Simulation summary

DFT-PBEsol run on PbSn2ZnTe4 (lead tin zinc telluride) (No. 12) finished: E_f = -0.2 eV atom⁻¹
r²SCAN-L run on Cd2 Hg1 Se2 Te1 (No. 156) (remark: doubtful: it includes the strain energy of another functional's geometry) finished: E_f = -0.5 eV atom⁻¹
PET-OMat-S (machine-learned potential) run on Al6 B1 P7 (No. 160) finished: E_f = -0.5 eV atom⁻¹
DFT-PBEsol run on HfSnO4 (I41/amd) finished: E_f = -2.4 eV atom⁻¹